Computed values

LAK on r2SCAN geometries run on amorphous InGaZnO₄, O atom (neighbours Ga at 1.81 Å (which has 4 O), Zn at 1.96 Å (4 O), In at 2.00 Å (4 O); 2.56 Å from the defect) at an O vacancy (charge +2; the missing O was bonded to 2 In and 1 Zn; nearest metals In at 2.0 Å, In at 2.1 Å, Zn at 2.8 Å, Zn at 3.5 Å and Ga at 3.6 Å) (remark: such values missed their lab check; a learned potential made the glass; includes a lasting rearrangement of the glass; the sign means little, as η is near 1) finished: ¹⁷O quadrupolar coupling constant C_Q = 5.02 MHz, EFG tensor asymmetry = 0.98